With MS0, we obtain for AlBGaInP4 (Pm, monoclinic) an E_mix (ref. GaAl2BP4 and GaIn2BP4, both Amm2) of 15.30 meV/atom.